First-principles data

| formula | space group | case | functional | remark | surface energy [J/m2] | lab value |
|---|---|---|---|---|---|---|
| NaZnSb | P4/nmm | (100) surface, 8.8 Å film | WC | - | 0.5 | - |
| LiAsSe₂ | C2/m | (110) slab, 5.4-Å-thick slab | GGA-PBEsol | - | 0.2 | - |
| AlCo₂IrTi₂ | Amm2 | (010) slab, 3.8-Å-thick slab | GGA-PBE | doubtful: it includes the strain energy of another functional's geometry | 2.1 | - |
| CdZnO2 | P3m1 | (11-20) surface, 6.7 Å film | r²SCAN | - | 0.8 | - |
| CuTi | P4/mmm | (110) slab, 5.6-Å-thick slab | DFT-LDA | - | 2.1 | - |
| tantalum(III) nitride | P6₃/mmc | (10-10) slab, 7.7-Å-thick slab | GGA-PBEsol | - | 2.5 | - |
| Mo₂ZrN₃ | Cmc2₁ | (010) slab, 7.5-Å-thick slab | r²SCAN | - | 1.9 | - |
| OsCaBa₂O₆ | Fm-3m | (110) slab, 9.0-Å-thick slab | GGA-PBE | - | 0.9 | - |
| NbO | Pm-3m | (110) surface, 13.8 Å film | SevenNet-0 (machine-learned potential) | - | 1.6 | - |
| Mn₂BaP₂ | I4/mmm | (101) slab, 3.6-Å-thick slab | r²SCAN | doubtful: it includes the strain energy of another functional's geometry | 1.0 | - |
| orthorhombic zinc(II) chloride | - | (100) slab, 12.8-Å-thick slab | GGA-PBEsol | - | 0.3 | - |
| LiF | Fm-3m | (001) surface, 5.9 Å film | DFT-LDA | - | 0.5 | LiF (Fm-3m): surface energy 0.34 J/m² (single crystal) |
| CSi₂ | Imma | (110) slab, 11.3-Å-thick slab | GGA-PBEsol | - | 1.4 | - |
| hcp Re | P63/mmc | (10-11) surface, 10.5 Å film | PW91 | - | 3.2 | - |
| B20 nickel monosilicide | P2₁3 | (001) slab, 8.9-Å-thick slab | GGA-PBEsol | - | 1.1 | - |
| YLuO3 | P-3m1 | (11-20) surface, 7.2 Å film | PET-OMAD-S (machine-learned potential) | - | 1.3 | - |
| α-quartz silicon(IV) oxide | P3₁21 | (0001) slab, 5.5-Å-thick slab | DFT-LDA | doubtful: it includes the strain energy of another functional's geometry | 2.5 | SiO2 (quartz, P3121): mean surface energy 0.78 J/m² (powder) |
| tetragonal WO3 | P4/ncc | (100) surface, 5.2 Å film | vdW-DF-cx | doubtful: it includes the strain energy of another functional's geometry | 1.0 | - |
| PtCo₅ | P2/m | (001) slab, 6.1-Å-thick slab | GGA-PBEsol | - | 2.8 | - |
| Cu3Au-type Pt₃V | - | (111) slab, 6.7-Å-thick slab | BLYP | doubtful: it includes the strain energy of another functional's geometry | 1.3 | - |
| TlBiSeTe | R3m | (11-20) surface, 8.7 Å film | GGA-PBEsol | - | 0.3 | - |
| scotlandite (lead sulphite) | - | (010) slab, 8.0-Å-thick slab | GGA-PBE | doubtful: it includes the strain energy of another functional's geometry | 0.4 | - |
| dibarium nitride | R-3m | (11-20) slab, 9.8-Å-thick slab | optB86b-vdW | doubtful: it includes the strain energy of another functional's geometry | 0.4 | - |
| rocksalt calcium monoselenide | - | (001) slab, 11.8-Å-thick slab | GGA-PBEsol | - | 0.4 | - |